Calculated properties

Within TASK, an In vacancy near the interface of amorphous Al2O3 on bixbyite In2O3(001) (3.7 Å into the bixbyite In2O3 from interface 1) (remark: one site in one model; a metastable level in HSE06; the same calculation in HSE06 missed its lab check) is found to have a (0/-1) charge-transition level measured from the valence-band top of bixbyite In2O3 of 1.37 eV, a (-1/-2) charge-transition level measured from the valence-band top of bixbyite In2O3 of 0.76 eV and a (-2/-3) charge-transition level measured from the valence-band top of bixbyite In2O3 of 1.14 eV.